First-principles data

crystal; symmetry; system; method; distance between the Nb-Al neighbours that the load stretches most (at 0% tensile strain) [Å]; distance between the Nb-Al neighbours that the load stretches most (at 1% tensile strain) [Å]; distance between the Nb-Al neighbours that the load stretches most (at 2.5% tensile strain) [Å]; distance between the Nb-Al neighbours that the load stretches most (at 5% tensile strain) [Å]; distance between the Nb-Al neighbours that the load stretches most (at 7.5% tensile strain) [Å]; distance between the Nb-Al neighbours that the load stretches most (at 10% tensile strain) [Å]
Nb-Al compound NbAl3; I4/mmm, no. 139; D022 structure, under a constant hydrostatic pressure of 8 GPa, in tension along [001], other stresses relaxed, stress and strain counted from the hydrostatic state; DFT-r2SCAN; 2.823; 2.837; 2.858; 2.895; 2.932; 2.970